Calculated properties

In<sub>2</sub>GaNAs<sub>2</sub> (space group Imm2, orthorhombic), (1 0 0) face, d<sub>slab</sub> = 7.7 Å / PBEsol / ionization energy: 5.0 eV
Ru2GeSi (space group P21), (100) surface, 14.4 Å film / PBE / WF: 4.6 eV